Computed values

crystal & case & functional & remark & result \\
\hline
a-SiO$_2$ slab with 4.1 surface OH per nm² & trimethylaluminium adsorbed, surface cell area 1.45 nm² & transition-state theory on r2SCAN+rVV10 & not checked against measurements; one patch of a glass that a learned potential made; the slab has a lower form & Arrhenius E$_{des}$ for intact molecular desorption at 250 °C 1.05 eV; log10(A$_{des}$ / s⁻¹) for molecular desorption at 250 °C 18.2; 150 °C rate constant for desorption as the intact molecule, as log10(k/s⁻¹) 5.7; 250 °C rate constant for desorption as the intact molecule, as log10(k/s⁻¹) 8.1; 350 °C rate constant for desorption as the intact molecule, as log10(k/s⁻¹) 9.7; 450 °C rate constant for desorption as the intact molecule, as log10(k/s⁻¹) 10.8 \\
bare Ru(0001) & isopropoxodimethylaluminium adsorbed on a full inhibitor layer of (dimethylamino)trimethylsilane (bound by SiMe3(NMe2) → SiC5H14N* + ½ H2; 1.9 per nm²), less one molecule per cell,, 1.57 nm² cell & transition-state theory on optB88-vdW//r2SCAN+rVV10 & not checked against measurements; with estimated vibrations & Arrhenius E$_{des}$ for intact molecular desorption at 250 °C 2.06 eV; 150 °C rate constant for desorption as the intact molecule, as log10(k/s⁻¹) -4.9; 250 °C rate constant for desorption as the intact molecule, as log10(k/s⁻¹) -0.2; 350 °C rate constant for desorption as the intact molecule, as log10(k/s⁻¹) 3.0 \\